DFT results

Fe$_{4}$ZrSi$_{3}$ (P4/mmm); PBEsol+DMFT; calculated energy gap: 0.0 eV
KNaTl2O2 (Cm); DFT-HSE06; calculated energy gap: 1.7 eV